DFT results

Fd-3m La2Hf2O7(110) on Pm-3m PbTiO3(110)
functional: r2SCAN+rVV10
interfacial work of separation: 0.975 J/m^2
closest atomic contact across the interface: 2.08 Å
interface dipole: 0.411 eV

film of SrTiO3 (100) (Pm-3m) on Bi2Al4O9 (001) (Pbam), coincidence cell 2
functional: r2SCAN+rVV10
interfacial work of separation: 0.939 J/m^2
closest atomic contact across the interface: 2.00 Å
interface dipole: 1.12 eV

film of CoGa (110) (Pm-3m) on CdSe (11-20) (P6_3mc)
functional: r2SCAN+rVV10
remark: this method failed a lab check: work of separation
interfacial work of separation: 1.09 J/m^2

film of TaS2 (0001) (P6_3/mmc) on GaN (0001)A (P6_3mc), coincidence cell 2
functional: r2SCAN+rVV10
closest atomic contact across the interface: 1.62 Å
interface dipole: 1.11 eV